First-principles data

PW91 gives CsCrAsPTe7 (No. 1) (remark: doubtful: it includes the strain energy of another functional's geometry) a ΔE_mix vs. C2 CsCrP2Te7 and C2 CsCrAs2Te7 of 0.433 meV/atom.